{"formula": "aqueous cleavage of the Si-H bond of Si(BH3⁻)(SiH3)(OH)-H (a cluster model of silicon with boron) by HF2⁻", "case": "direct reaction in 1 M etchant without forming an adduct, 3 extra explicit solvent waters", "xc": "r2SCAN-D4/SMD//B3LYP-D4", "remark": "this method missed its lab check; continuum solvation is poor at so high a charge", "G_rel of the reactant complex (RC) at 25 °C, with the infinitely separated reactants set to zero [kJ mol⁻¹]": 19.1, "transition-state Gibbs energy with respect to the separated reactants at 25 °C (Si-F bond forming, Si-H bond breaking, hydrogen transfer) [kJ mol⁻¹]": 87.1, "product-complex free energy at 25 °C, referenced to the free reactants [kJ mol⁻¹]": -67.8}
{"formula": "aqueous cleavage of the Ge-O bond of Ge(OH)3-OSiH3 (a cluster model of SiGe's oxide) by NH2OH (by its O)", "case": "extra explicit waters: 3, etchant: 1 M, mechanism: associative", "xc": "LC-ωPBE-D3(BJ)/SMD//B3LYP-D4", "remark": "this method missed its lab check", "G_rel of the reactant complex (RC) at 25 °C, with the infinitely separated reactants set to zero [kJ mol⁻¹]": 22.4, "Gibbs energy of activation Δ‡G for TS1 measured from the isolated reactants (formation of the Ge-O bond, 25 °C) [kJ mol⁻¹]": 42.5, "ΔG of the adduct intermediate with respect to the separate reactants at 25 °C [kJ mol⁻¹]": 15.1, "free-energy change from the separated reactants to the second transition state (Ge–O bond scission accompanied by hydrogen transfer) at 25 °C [kJ mol⁻¹]": 63.7, "product-complex free energy at 25 °C, referenced to the free reactants [kJ mol⁻¹]": 28.9}
{"formula": "aqueous reaction Si(OSiH3)2(NH2)-OSiH3 + H3O⁺ (acid hydrolysis of the Si-O bond, silicon oxynitride cluster model)", "case": "extra explicit waters: 3, etchant: 1 M, mechanism: associative", "xc": "LC-ωPBE-D3(BJ)/SMD//B3LYP-D4", "remark": "this method missed its lab check", "G_rel of the reactant complex (RC) at 25 °C, with the infinitely separated reactants set to zero [kJ mol⁻¹]": 5.1, "Gibbs energy of activation Δ‡G for TS1 measured from the isolated reactants (formation of the Si-O bond, 25 °C) [kJ mol⁻¹]": 19.0, "ΔG of the first intermediate (adduct) vs. separated reactants at 25 °C [kJ mol⁻¹]": 2.8, "relative Gibbs energy of TS2 (hydrogen transfer, 25 °C, separated reactants as zero) [kJ mol⁻¹]": 11.3, "free energy of intermediate 2 (an adduct) with respect to the isolated reactants at 25 °C [kJ mol⁻¹]": 8.7, "ΔG(INT3, adduct) vs. separated reactants at 25 °C [kJ mol⁻¹]": 15.2}
{"formula": "wet-etch step in which aqueous F⁻ breaks the Si-O bond of the SiO2 cluster model Si(OSiH3)2(OH)-OSiH3", "case": "extra explicit waters: 3, etchant: 1 M, mechanism: associative", "xc": "ωB97M-V/SMD//B3LYP-D4", "remark": "this method missed its lab check", "G_rel of the reactant complex (RC) at 25 °C, with the infinitely separated reactants set to zero [kJ mol⁻¹]": 20.8, "Gibbs energy of activation Δ‡G for TS1 measured from the isolated reactants (formation of the Si-F bond, 25 °C) [kJ mol⁻¹]": 31.4, "ΔG of the adduct intermediate with respect to the separate reactants at 25 °C [kJ mol⁻¹]": 22.8, "Gibbs free energy of TS2 (Si–O bond cleavage) relative to the separated reactants at 25 °C [kJ mol⁻¹]": 73.8, "product-complex free energy at 25 °C, referenced to the free reactants [kJ mol⁻¹]": 31.3}
{"formula": "the aqueous cleavage of the B-O bond of [B(OH)2F-OSiH3]⁻ (a cluster model of borosilicate glass) by H3PO4", "case": "3 further explicit waters, etchant at 1 mol/L, dissociative path", "xc": "PBE0-D3(BJ)/SMD//B3LYP-D4", "remark": "this method missed its lab check", "G_rel of the reactant complex (RC) at 25 °C, with the infinitely separated reactants set to zero [kJ mol⁻¹]": -9.6, "Gibbs energy of the first transition state relative to the separated reactants (B-O breaks and H transfer, 25 °C) [kJ/mol]": 26.9, "G_rel of the intermediate (bond cleaved without replacement, T = 25 °C, isolated reactants as zero) [kJ mol⁻¹]": -10.0, "ΔG of TS2 vs. separated reactants (B–O formation, 25 °C) [kJ mol⁻¹]": 20.6, "product-complex free energy at 25 °C, referenced to the free reactants [kJ mol⁻¹]": -7.0}
{"formula": "the aqueous cleavage of the Si-Si bond of Si(SiH3)2F-SiH3 (a cluster model of silicon) by F⁻", "case": "3 further explicit waters, etchant at 1 mol/L, associative path", "xc": "LC-ωPBE-D3(BJ)/SMD//B3LYP-D4", "remark": "this method missed its lab check", "G_rel of the reactant complex (RC) at 25 °C, with the infinitely separated reactants set to zero [kJ mol⁻¹]": 30.8, "ΔG of the first intermediate (adduct) vs. separated reactants at 25 °C [kJ mol⁻¹]": 14.3, "ΔG of the second intermediate vs. separated reactants (bond broken, new group bound to the center, 25 °C) [kJ mol⁻¹]": 86.5, "G(TS3) − ΣG(isolated reactants) for Si–O bond making with H transfer at 25 °C [kJ mol⁻¹]": 95.3, "product-complex free energy at 25 °C, referenced to the free reactants [kJ mol⁻¹]": -69.3}
{"formula": "Si–O bond cleavage in SiF3-OSi(OH)3 (a cluster model of SiO2) by HF in aqueous solution", "case": "extra explicit waters: 3, etchant: 1 M, mechanism: associative", "xc": "PBE0-D3(BJ)/SMD//B3LYP-D4", "remark": "this method missed its lab check", "G_rel of the reactant complex (RC) at 25 °C, with the infinitely separated reactants set to zero [kJ mol⁻¹]": 17.5, "ΔG at 25 °C from the separated reactants to the first transition state (Si–F bond formation with hydrogen transfer) [kJ mol⁻¹]": 25.1, "ΔG of the first intermediate (adduct) vs. separated reactants at 25 °C [kJ mol⁻¹]": -7.3, "Gibbs free energy ΔG at 25 °C of the second transition state, in which the Si–O bond forms and hydrogen is transferred, referenced to infinitely separated reactants [kJ mol⁻¹]": 28.1, "free energy of intermediate 2 (an adduct) with respect to the isolated reactants at 25 °C [kJ mol⁻¹]": 23.3, "ΔG(INT3, adduct) vs. separated reactants at 25 °C [kJ mol⁻¹]": 5.2}
{"formula": "aqueous cleavage of the Si-O bond of Si(OH)2-O in the ring Si(OH)2O(SiH2O)4 (a cluster model of SiO2) by F⁻", "case": "extra explicit waters: 3, etchant: 1 M, mechanism: associative", "xc": "LC-ωPBE-D3(BJ)/SMD//B3LYP-D4", "remark": "this method missed its lab check", "G_rel of the reactant complex (RC) at 25 °C, with the infinitely separated reactants set to zero [kJ mol⁻¹]": 15.1, "Gibbs energy of activation Δ‡G for TS1 measured from the isolated reactants (formation of the Si-F bond, 25 °C) [kJ mol⁻¹]": 31.1, "ΔG of the adduct intermediate with respect to the separate reactants at 25 °C [kJ mol⁻¹]": 20.6, "Gibbs free energy of TS2 (Si–O bond cleavage) relative to the separated reactants at 25 °C [kJ mol⁻¹]": 65.4, "product-complex free energy at 25 °C, referenced to the free reactants [kJ mol⁻¹]": 33.9}
{"formula": "Si etch reaction in which HF2⁻(aq) accompanied by NH4⁺(aq) cleaves the Si-Si bond of the model cluster Si(SiH3)2(OH)-SiH3", "case": "associative mechanism, 3 additional explicit waters, preformed etchant complex at 1 mol/L", "xc": "PBE0-D3(BJ)/SMD//B3LYP-D4", "remark": "this method missed its lab check", "G_rel of the reactant complex (RC) at 25 °C, with the infinitely separated reactants set to zero [kJ mol⁻¹]": 20.7, "Gibbs energy of activation Δ‡G for TS1 measured from the isolated reactants (formation of the Si-F bond, 25 °C) [kJ mol⁻¹]": 65.6, "ΔG of the adduct intermediate with respect to the separate reactants at 25 °C [kJ mol⁻¹]": 42.8, "Gibbs energy ΔG of the second TS (silicon–silicon bond cleavage and hydrogen transfer) relative to the separate reactants at 25 °C [kJ mol⁻¹]": 91.2, "product-complex free energy at 25 °C, referenced to the free reactants [kJ mol⁻¹]": -52.3}
{"formula": "aqueous cleavage of the Si-N bond of Si(NH2)2F-NHSiH3 (a cluster model of silicon nitride) by HO2⁻ (keeping its O-O bond)", "case": "extra explicit waters: 3, etchant: 1 M, mechanism: associative", "xc": "LC-ωPBE-D3(BJ)/SMD//B3LYP-D4", "remark": "this method missed its lab check", "G_rel of the reactant complex (RC) at 25 °C, with the infinitely separated reactants set to zero [kJ mol⁻¹]": 13.8, "Gibbs energy of activation Δ‡G for TS1 measured from the isolated reactants (formation of the Si-O bond, 25 °C) [kJ mol⁻¹]": 32.5, "ΔG of the first intermediate (adduct) vs. separated reactants at 25 °C [kJ mol⁻¹]": -4.4, "free energy of intermediate 2 (an adduct) with respect to the isolated reactants at 25 °C [kJ mol⁻¹]": 27.9, "G_rel of the 3rd TS (Si-N bond-breaking step, T = 25 °C, zero at isolated reactants) [kJ mol⁻¹]": 42.2, "product-complex free energy at 25 °C, referenced to the free reactants [kJ mol⁻¹]": -21.9}
{"formula": "Sn–O bond cleavage in Sn(OH)3-OSn(OH)3 (a cluster model of SnO2) by OH⁻ in aqueous solution", "case": "with 4 extra water molecules treated explicitly, 1 mol L⁻¹ etchant, via hydrolysis", "xc": "LC-ωPBE-D3(BJ)/SMD//B3LYP-D4", "remark": "this method missed its lab check; includes the metal's uptake of water; the metal may hold too few waters; forms with a further bridge, which can be much lower, were left out", "G_rel of the reactant complex (RC) at 25 °C, with the infinitely separated reactants set to zero [kJ mol⁻¹]": -124.5, "free energy barrier to Sn–O bond breaking measured from the isolated reactants at 25 °C [kJ mol⁻¹]": -80.7, "product-complex free energy at 25 °C, referenced to the free reactants [kJ mol⁻¹]": -95.1}
{"formula": "the aqueous cleavage of the Si-F bond of Si(OH)3-F by water", "case": "3 further explicit waters, in pure water, associative path", "xc": "ωB97M-V/SMD//B3LYP-D4", "remark": "this method missed its lab check", "G_rel of the reactant complex (RC) at 25 °C, with the infinitely separated reactants set to zero [kJ mol⁻¹]": 8.8, "Gibbs free energy of the first transition state (Si-O bond formation and 2 H transfers) relative to the separated reactants at 25 °C [kJ mol⁻¹]": 60.7, "ΔG of the adduct intermediate with respect to the separate reactants at 25 °C [kJ mol⁻¹]": 47.2, "Gibbs free energy of TS2 (Si–F bond cleavage) relative to the separated reactants at 25 °C [kJ mol⁻¹]": 76.1, "product-complex free energy at 25 °C, referenced to the free reactants [kJ mol⁻¹]": 28.6}
{"formula": "the aqueous cleavage of the Si-C bond of SiF3-CH3 (a cluster model of a low-k organosilicate) by water (helped by ethylenediamine)", "case": "3 further explicit waters, etchant at 1 mol/L, associative path", "xc": "PBE0-D3(BJ)/SMD//B3LYP-D4", "remark": "this method missed its lab check", "G_rel of the reactant complex (RC) at 25 °C, with the infinitely separated reactants set to zero [kJ mol⁻¹]": 31.1, "ΔG of the first intermediate (adduct) vs. separated reactants at 25 °C [kJ mol⁻¹]": -21.2, "Gibbs free energy ΔG at 25 °C of the second transition state, in which the Si–O bond forms and hydrogen is transferred, referenced to infinitely separated reactants [kJ mol⁻¹]": 27.2, "free energy of intermediate 2 (an adduct) with respect to the isolated reactants at 25 °C [kJ mol⁻¹]": 26.7, "Gibbs energy of the third transition state relative to the separated reactants (Si-C breaks and H transfer, 25 °C) [kJ/mol]": 116.4, "product-complex free energy at 25 °C, referenced to the free reactants [kJ mol⁻¹]": -111.4}
{"formula": "Si–Si bond oxidation by H2O2 in the presence of NH3 in water (SiH(SiH3)2-SiH3 cluster model of Si)", "case": "nonconcerted oxidation, 3 additional explicit H₂O, 1 M preformed etchant complex", "xc": "ωB97M-V/C-PCM//B3LYP-D4", "remark": "this method missed its lab check", "G_rel of the reactant complex (RC) at 25 °C, with the infinitely separated reactants set to zero [kJ mol⁻¹]": 35.8, "Gibbs energy of activation Δ‡G for TS1 measured from the isolated reactants (formation of the Si-O bond, 25 °C) [kJ mol⁻¹]": 62.1, "ΔG(INT) vs. separated reactants (bond intact, 25 °C) [kJ mol⁻¹]": 50.6, "G_rel of TS2 (Si–O formation + Si–Si scission + O–O scission + H transfer, 25 °C, zero at isolated reactants) [kJ mol⁻¹]": 94.0, "product-complex free energy at 25 °C, referenced to the free reactants [kJ mol⁻¹]": -447.1}
{"formula": "aqueous Ge-O scission with HCl as the etching species (Ge(OH)2F-OSiH3 cluster for SiGe oxide)", "case": "associative mechanism, 3 additional explicit waters, preformed etchant complex at 1 mol/L", "xc": "r2SCAN-D4/SMD//B3LYP-D4", "remark": "this method missed its lab check", "G_rel of the reactant complex (RC) at 25 °C, with the infinitely separated reactants set to zero [kJ mol⁻¹]": 14.1, "Gibbs energy of activation Δ‡G for TS1 measured from the isolated reactants (formation of the Ge-Cl bond, 25 °C) [kJ mol⁻¹]": 19.6, "ΔG of the first intermediate (adduct) vs. separated reactants at 25 °C [kJ mol⁻¹]": -1.1, "free energy of intermediate 2 (an adduct) with respect to the isolated reactants at 25 °C [kJ mol⁻¹]": 18.8, "G_rel of the 3rd TS (Ge-O bond-breaking step, T = 25 °C, zero at isolated reactants) [kJ mol⁻¹]": 30.0, "product-complex free energy at 25 °C, referenced to the free reactants [kJ mol⁻¹]": 18.8}
{"formula": "GeH(GeH3)(SiH3)-GeH3/OH⁻ etch reaction (SiGe cluster model, Ge-Ge bond breaking, aqueous)", "case": "direct reaction in 1 M etchant without forming an adduct, 3 extra explicit solvent waters", "xc": "ωB97M-V/C-PCM//B3LYP-D4", "remark": "this method missed its lab check", "G_rel of the reactant complex (RC) at 25 °C, with the infinitely separated reactants set to zero [kJ mol⁻¹]": 37.5, "free-energy barrier from the infinitely separated reactants to the first TS at 25 °C (Ge–O bond formation, Ge–Ge bond rupture and H transfer) [kJ mol⁻¹]": 84.1, "Gibbs energy with respect to the infinitely separated reactants of the intermediate with the bond cleaved and a new group attached to the centre at 25 °C [kJ mol⁻¹]": 84.1, "relative Gibbs energy of TS2 (hydrogen transfer, 25 °C, separated reactants as zero) [kJ mol⁻¹]": 107.1, "product-complex free energy at 25 °C, referenced to the free reactants [kJ mol⁻¹]": 49.0}
{"formula": "cleavage of the Ge-N bond by aqueous F⁻ in the Ge(OH)3-NHGe(OH)3 cluster model of an oxidized Ge nitride surface", "case": "extra explicit waters: 3, etchant: 1 M, mechanism: associative", "xc": "r2SCAN-D4/SMD//B3LYP-D4", "remark": "this method missed its lab check", "G_rel of the reactant complex (RC) at 25 °C, with the infinitely separated reactants set to zero [kJ mol⁻¹]": -1.3, "Gibbs energy of activation Δ‡G for TS1 measured from the isolated reactants (formation of the Ge-F bond, 25 °C) [kJ mol⁻¹]": 8.3, "ΔG of the first intermediate (adduct) vs. separated reactants at 25 °C [kJ mol⁻¹]": -8.3, "relative Gibbs energy of TS2 (hydrogen transfer, 25 °C, separated reactants as zero) [kJ mol⁻¹]": 28.1, "free energy of intermediate 2 (an adduct) with respect to the isolated reactants at 25 °C [kJ mol⁻¹]": -3.6, "ΔG(INT3, adduct) vs. separated reactants at 25 °C [kJ mol⁻¹]": 5.9}
{"formula": "Si–O bond cleavage in Si(OH)F2-OSi(OH)3 (a cluster model of SiO2) by HF in aqueous solution", "case": "extra explicit waters: 3, etchant: 1 M, mechanism: associative", "xc": "ωB97M-V/C-PCM//B3LYP-D4", "remark": "this method missed its lab check", "G_rel of the reactant complex (RC) at 25 °C, with the infinitely separated reactants set to zero [kJ mol⁻¹]": 11.8, "Gibbs energy of activation Δ‡G for TS1 measured from the isolated reactants (formation of the Si-F bond, 25 °C) [kJ mol⁻¹]": 34.8, "ΔG of the first intermediate (adduct) vs. separated reactants at 25 °C [kJ mol⁻¹]": 18.0, "relative Gibbs energy of TS2 (hydrogen transfer, 25 °C, separated reactants as zero) [kJ mol⁻¹]": 31.6, "free energy of intermediate 2 (an adduct) with respect to the isolated reactants at 25 °C [kJ mol⁻¹]": 26.2, "product-complex free energy at 25 °C, referenced to the free reactants [kJ mol⁻¹]": 28.8}
{"formula": "the aqueous cleavage of the Si-O bond of Si(OH)2-O in the ring Si(OH)2O(SiH2O)2 (a cluster model of strained SiO2) by water", "case": "3 further explicit waters, in pure water, associative path", "xc": "ωB97M-V/SMD//B3LYP-D4", "remark": "this method missed its lab check", "G_rel of the reactant complex (RC) at 25 °C, with the infinitely separated reactants set to zero [kJ mol⁻¹]": 14.1, "Gibbs energy of activation Δ‡G for TS1 measured from the isolated reactants (formation of the Si-O bond, 25 °C) [kJ mol⁻¹]": 47.1, "ΔG of the first intermediate (adduct) vs. separated reactants at 25 °C [kJ mol⁻¹]": 45.3, "free energy of intermediate 2 (an adduct) with respect to the isolated reactants at 25 °C [kJ mol⁻¹]": 82.4, "product-complex free energy at 25 °C, referenced to the free reactants [kJ mol⁻¹]": 8.8}
{"formula": "Al-O bond scission in Al(OH)2(H2O)-OSi(OH)3 (Al silicate cluster model) by aqueous HF in the presence of H3O⁺", "case": "1 M pre-complexed etchant, +3 explicit H2O, new metal-ligand bond forms first", "xc": "ωB97M-V/SMD//B3LYP-D4", "remark": "this method missed its lab check; includes the metal's uptake of water; the metal may hold too few waters; forms with a further bridge, which can be much lower, were left out", "G_rel of the reactant complex (RC) at 25 °C, with the infinitely separated reactants set to zero [kJ mol⁻¹]": -39.2, "ΔG at 25 °C from the separated reactants to the first transition state (Al–F bond formation with hydrogen transfer) [kJ mol⁻¹]": -13.4, "relative free energy ΔG of IM1 at 25 °C (bond still intact, new ligand other than water at the metal centre, separated reactants taken as zero) [kJ mol⁻¹]": -102.8, "free energy of the second transition state (2 hydrogen transfers) with respect to the isolated reactants at 25 °C [kJ mol⁻¹]": -60.3, "relative free energy of the bond-intact second intermediate bearing a new non-aqua ligand on the metal (25 °C, sum of isolated reactants set to zero) [kJ mol⁻¹]": -69.3, "G_rel of the 3rd TS (Al-O bond-breaking step, T = 25 °C, zero at isolated reactants) [kJ mol⁻¹]": -26.2}
{"formula": "aqueous oxidation of the Si-Si bond of Si(GeH3)(SiH3)(OH)-SiH3 (a cluster model of SiGe) by HO2⁻", "case": "3 extra explicit H2O, [etchant] = 1 M, multistep oxidation pathway", "xc": "ωB97M-V/C-PCM//B3LYP-D4", "remark": "this method missed its lab check", "G_rel of the reactant complex (RC) at 25 °C, with the infinitely separated reactants set to zero [kJ mol⁻¹]": -19.1, "Gibbs energy of activation Δ‡G for TS1 measured from the isolated reactants (formation of the Si-O bond, 25 °C) [kJ mol⁻¹]": 8.2, "ΔG of the adduct intermediate with respect to the separate reactants at 25 °C [kJ mol⁻¹]": -18.6, "G_rel of TS2 (Si–O formation + Si–Si scission + O–O scission + H transfer, 25 °C, zero at isolated reactants) [kJ mol⁻¹]": 3.8, "product-complex free energy at 25 °C, referenced to the free reactants [kJ mol⁻¹]": -540.6}
{"formula": "oxidative attack of aqueous peroxyacetic acid on the Ge–Si bond of the Ge(OSiH3)2(SiH3)-SiH3 cluster used to model SiGe below its native oxide", "case": "3 extra explicit H2O, [etchant] = 1 M, multistep oxidation pathway", "xc": "r2SCAN-D4/SMD//B3LYP-D4", "remark": "this method missed its lab check", "G_rel of the reactant complex (RC) at 25 °C, with the infinitely separated reactants set to zero [kJ mol⁻¹]": 22.8, "Gibbs free energy of the first transition state (Ge-O bond formation and 3 H transfers) relative to the separated reactants at 25 °C [kJ mol⁻¹]": 52.7, "ΔG of the first intermediate (adduct) vs. separated reactants at 25 °C [kJ mol⁻¹]": 50.5, "Gibbs energy of the second transition state relative to the separated reactants (Si-O forms and Ge-O breaks, 25 °C) [kJ/mol]": 73.0, "Gibbs energy of the second intermediate relative to the separated reactants (with the bond whole, 25 °C) [kJ/mol]": 54.8, "Gibbs energy of the third transition state relative to the separated reactants (Ge-O forms, Ge-Si breaks, O-O breaks and H transfer, 25 °C) [kJ/mol]": 44.8}
{"formula": "attack of HF(aq) that breaks the Si–N bond of Si(NHSiH3)(OH)2-NHSiH3 (a cluster representing silicon nitride)", "case": "extra explicit waters: 3, etchant: 1 M, mechanism: associative", "xc": "ωB97M-V/C-PCM//B3LYP-D4", "remark": "this method missed its lab check", "G_rel of the reactant complex (RC) at 25 °C, with the infinitely separated reactants set to zero [kJ mol⁻¹]": 35.5, "Gibbs energy of activation Δ‡G for TS1 measured from the isolated reactants (formation of the Si-F bond, 25 °C) [kJ mol⁻¹]": 57.2, "ΔG of the first intermediate (adduct) vs. separated reactants at 25 °C [kJ mol⁻¹]": -8.9, "free energy of intermediate 2 (an adduct) with respect to the isolated reactants at 25 °C [kJ mol⁻¹]": -3.9, "Gibbs free energy of TS2 (Si–N bond cleavage) relative to the separated reactants at 25 °C [kJ mol⁻¹]": -2.7, "product-complex free energy at 25 °C, referenced to the free reactants [kJ mol⁻¹]": -35.2}
{"formula": "reaction of the silicon oxynitride model cluster Si(OSiH3)2(OH)-NHSiH3 with aqueous F⁻ to break the Si–N bond", "case": "extra explicit waters: 3, etchant: 1 M, mechanism: associative", "xc": "PBE0-D3(BJ)/SMD//B3LYP-D4", "remark": "this method missed its lab check", "G_rel of the reactant complex (RC) at 25 °C, with the infinitely separated reactants set to zero [kJ mol⁻¹]": 20.3, "Gibbs energy of activation Δ‡G for TS1 measured from the isolated reactants (formation of the Si-F bond, 25 °C) [kJ mol⁻¹]": 44.9, "ΔG of the first intermediate (adduct) vs. separated reactants at 25 °C [kJ mol⁻¹]": 31.0, "relative Gibbs energy of TS2 (hydrogen transfer, 25 °C, separated reactants as zero) [kJ mol⁻¹]": 64.3, "free energy of intermediate 2 (an adduct) with respect to the isolated reactants at 25 °C [kJ mol⁻¹]": 59.6, "Gibbs energy ΔG of transition state 3 (hydrogen transfer step) with respect to infinitely separated reactants at 25 °C [kJ mol⁻¹]": 59.9}
{"formula": "aqueous cleavage of the As-O bond of As(OH)2-OAs(OH)2 (a cluster model of the native oxide of a III-V compound of As) by HF", "case": "direct reaction in 1 M etchant without forming an adduct, 3 extra explicit solvent waters", "xc": "ωB97M-V/C-PCM//B3LYP-D4", "remark": "this method missed its lab check", "G_rel of the reactant complex (RC) at 25 °C, with the infinitely separated reactants set to zero [kJ mol⁻¹]": 24.6, "Gibbs free energy of the transition state (As–F formation, As–O cleavage, 4 H transfers) relative to the separated reactants at 25 °C [kJ mol⁻¹]": 75.6, "product-complex free energy at 25 °C, referenced to the free reactants [kJ mol⁻¹]": 10.6}
{"formula": "the aqueous cleavage of the Si-N bond of Si(NH2)3-NH2 (a cluster model of silicon nitride) by water (helped by HF)", "case": "3 further explicit waters, etchant at 1 mol/L, associative path", "xc": "DLPNO-CCSD(T)/CBS//B3LYP-D4 plus ωB97M-V/SMD solvation", "remark": "this method missed its lab check", "G_rel of the reactant complex (RC) at 25 °C, with the infinitely separated reactants set to zero [kJ mol⁻¹]": 7.1, "Gibbs energy of activation Δ‡G for TS1 measured from the isolated reactants (formation of the Si-O bond, 25 °C) [kJ mol⁻¹]": 29.0, "ΔG of the first intermediate (adduct) vs. separated reactants at 25 °C [kJ mol⁻¹]": -3.1, "free energy of intermediate 2 (an adduct) with respect to the isolated reactants at 25 °C [kJ mol⁻¹]": 0.0, "free energy of the second transition state (2 hydrogen transfers) with respect to the isolated reactants at 25 °C [kJ mol⁻¹]": 18.1, "ΔG(INT3, adduct) vs. separated reactants at 25 °C [kJ mol⁻¹]": -4.4}
{"formula": "aqueous cleavage of the Si-N bond of Si(NH2)2F-NHSiH3 (a cluster model of silicon nitride) by H2O2 (keeping its O-O bond)", "case": "extra explicit waters: 3, etchant: 1 M, mechanism: associative", "xc": "PBE0-D3(BJ)/SMD//B3LYP-D4", "remark": "this method missed its lab check", "G_rel of the reactant complex (RC) at 25 °C, with the infinitely separated reactants set to zero [kJ mol⁻¹]": 12.7, "Gibbs energy of activation Δ‡G for TS1 measured from the isolated reactants (formation of the Si-O bond, 25 °C) [kJ mol⁻¹]": 40.4, "ΔG of the first intermediate (adduct) vs. separated reactants at 25 °C [kJ mol⁻¹]": 26.9, "free energy of intermediate 2 (an adduct) with respect to the isolated reactants at 25 °C [kJ mol⁻¹]": 42.2, "ΔG(INT3, adduct) vs. separated reactants at 25 °C [kJ mol⁻¹]": -23.9, "G(INT4, adduct) − G(separated reactants) at 25 °C [kJ mol⁻¹]": -7.6}
{"formula": "the aqueous cleavage of the Hf-O bond of Hf(OH)3-OHf(OH)3 (a cluster model of HfO2) by F⁻", "case": "1 further explicit water, etchant at 1 mol/L, a path on which the metal first binds the new group", "xc": "ωB97M-V/C-PCM//B3LYP-D4", "remark": "this method missed its lab check; includes the metal's uptake of water; the metal may hold too few waters; with so few waters the separated reactants lie too high, so the etchant seems too reactive; forms with a further bridge, which can be much lower, were left out", "G_rel of the reactant complex (RC) at 25 °C, with the infinitely separated reactants set to zero [kJ mol⁻¹]": -55.5, "Gibbs energy of activation Δ‡G for TS1 measured from the isolated reactants (formation of the Hf-F bond, 25 °C) [kJ mol⁻¹]": -65.1, "relative free energy ΔG of IM1 at 25 °C (bond still intact, new ligand other than water at the metal centre, separated reactants taken as zero) [kJ mol⁻¹]": -148.8, "relative Gibbs energy of TS2 (hydrogen transfer, 25 °C, separated reactants as zero) [kJ mol⁻¹]": -87.1, "relative free energy of the bond-intact second intermediate bearing a new non-aqua ligand on the metal (25 °C, sum of isolated reactants set to zero) [kJ mol⁻¹]": -141.6, "G_rel of the 3rd TS (Hf-O bond-breaking step, T = 25 °C, zero at isolated reactants) [kJ mol⁻¹]": -71.4}
{"formula": "the aqueous cleavage of the Si-O bond of Si(OH)2F-OSi(OH)3 (a cluster model of SiO2) by H3PO4", "case": "3 further explicit waters, etchant at 1 mol/L, associative path", "xc": "ωB97M-V/C-PCM//B3LYP-D4", "remark": "this method missed its lab check", "G_rel of the reactant complex (RC) at 25 °C, with the infinitely separated reactants set to zero [kJ mol⁻¹]": 17.9, "Gibbs energy of activation Δ‡G for TS1 measured from the isolated reactants (formation of the Si-O bond, 25 °C) [kJ mol⁻¹]": 28.3, "ΔG of the first intermediate (adduct) vs. separated reactants at 25 °C [kJ mol⁻¹]": 29.6, "relative Gibbs energy of TS2 (hydrogen transfer, 25 °C, separated reactants as zero) [kJ mol⁻¹]": 51.2, "free energy of intermediate 2 (an adduct) with respect to the isolated reactants at 25 °C [kJ mol⁻¹]": 40.8, "G_rel of the 3rd TS (Si-O bond-breaking step, T = 25 °C, zero at isolated reactants) [kJ mol⁻¹]": 45.2}
{"formula": "aqueous cleavage of the Al-O bond of Al(OH)2(H2O)-OSi(OH)3 (a cluster model of a silicate of Al) by water (helped by NH3)", "case": "with 3 extra water molecules treated explicitly, 1 mol L⁻¹ etchant, via hydrolysis", "xc": "LC-ωPBE-D3(BJ)/SMD//B3LYP-D4", "remark": "this method missed its lab check; includes the metal's uptake of water; the metal may hold too few waters; forms with a further bridge, which can be much lower, were left out", "G_rel of the reactant complex (RC) at 25 °C, with the infinitely separated reactants set to zero [kJ mol⁻¹]": -41.8, "free energy barrier to Al–O bond breaking measured from the isolated reactants at 25 °C [kJ mol⁻¹]": 39.6, "product-complex free energy at 25 °C, referenced to the free reactants [kJ mol⁻¹]": -27.4}
{"formula": "the aqueous oxidation of the Si-H bond of Si(SiH3)(SnH3)(OH)-H (a cluster model of SiGeSn) by H2O2", "case": "3 further explicit waters, etchant at 1 mol/L, one-step oxidation", "xc": "LC-ωPBE-D3(BJ)/SMD//B3LYP-D4", "remark": "this method missed its lab check", "G_rel of the reactant complex (RC) at 25 °C, with the infinitely separated reactants set to zero [kJ mol⁻¹]": 19.2, "relative Gibbs free energy of the TS (separated reactants = 0, 25 °C, forms Si-O and H-O, breaks Si-H and O-O, transfers 3 H) [kJ mol⁻¹]": 184.4, "product-complex free energy at 25 °C, referenced to the free reactants [kJ mol⁻¹]": -421.9}
{"formula": "aqueous-phase reaction of Si(OH)F2-OH with F⁻ that breaks the Si–O bond", "case": "extra explicit waters: 3, etchant: 1 M, mechanism: associative", "xc": "ωB97M-V/C-PCM//B3LYP-D4", "remark": "this method missed its lab check", "G_rel of the reactant complex (RC) at 25 °C, with the infinitely separated reactants set to zero [kJ mol⁻¹]": -2.0, "Gibbs energy of activation Δ‡G for TS1 measured from the isolated reactants (formation of the Si-F bond, 25 °C) [kJ mol⁻¹]": 12.8, "ΔG of the first intermediate (adduct) vs. separated reactants at 25 °C [kJ mol⁻¹]": -19.4, "ΔG of TS2 vs. separated reactants (Si–O formation, 25 °C) [kJ mol⁻¹]": 15.9, "free energy of intermediate 2 (an adduct) with respect to the isolated reactants at 25 °C [kJ mol⁻¹]": 14.7, "Gibbs free energy of TS3 (2 H transfers) relative to the separated reactants at 25 °C [kJ mol⁻¹]": 45.5}